DFT results

## Ti$_8$C$_2$N$_5$ in P4$_1$2$_1$2
r2SCAN results
net magnetic moment: 0.00 μB/atom

## NaLiAl$_2$Te$_4$ in I$\bar{4}$
an optimally tuned hybrid (PBE-based, with a spin-orbit correction) results
calculated excess of the least direct gap over the band gap, by the optimally tuned hybrid: 0.00 eV